bilayer of H-WSeTe (Se-W-Te from the bottom) on H-WSeTe (Te-W-Se from the bottom) in AbA AbA stacking, bottom-up stacking notation, uppercase anions by r2SCAN+rVV10 (remark: not checked against measurements) → energy relative to AbA BcB stacking 81.89 meV per unit cell, interlayer spacing d (between the facing atomic planes) 3.855 Å
WSSe bilayer halfway between AbA BcB and AbA CaC stacking, lower layer Se-W-S and upper layer S-W-Se from the bottom, under +2% biaxial strain, stacking listed bottom to top, anions in uppercase by r2SCAN+rVV10 (remark: not checked against measurements) → energy relative to AbA BcB stacking 16.33 meV per unit cell, interlayer spacing d (between the facing atomic planes) 3.183 Å